Simulation summary

Calculations on BaAg2Al3 [P6/mmm, hexagonal] with DFT-r2SCAN yield an enthalpy of formation of -0.3 eV atom⁻¹.